First-principles data

## AgIn₃As₂Se₂ (P4̄m2), tin atom occupying an arsenic lattice site (Sn_As), 1 in 8
DFT-r2SCAN results
cell parameter a: 4.293 Å
c: 12.46 Å
average nearest-neighbor distance at the 4-coordinate dopant site: 2.761 Å
relative variation of the volume per atom: 1.376 %

## TiPd₂ (I4/mmm)
DFT-r2SCAN results
cell parameter a: 3.242 Å
c: 8.688 Å
D_calc: 9.480 g/cm³
average distance from each atom to its closest neighbor: 2.668 Å
minimum distance between any two atoms: 2.668 Å
experiment: a = 3.24, c = 8.48 Å (MoSi2 type)

## Mg₃Cd₂ZnSe₆ (P3m1), bismuth atom occupying a selenium lattice site (Bi_Se) (next to 1 Mg and 3 Zn), 1 in 24
DFT-r2SCAN results
cell parameter a: 4.230 Å
c: 20.84 Å
average nearest-neighbor distance at the 4-coordinate dopant site: 2.754 Å
relative variation of the volume per atom: 1.351 %

## Ga₅P₃Se₃ (Pm), tellurium atom occupying a selenium lattice site (Te_Se) (2-fold site), 1 in 9
DFT-r2SCAN results
cell parameter a: 3.865 Å
b lattice parameter: 11.68 Å
c: 5.524 Å
average nearest-neighbor distance at the 2-coordinate dopant site: 2.524 Å
relative variation of the volume per atom: 1.299 %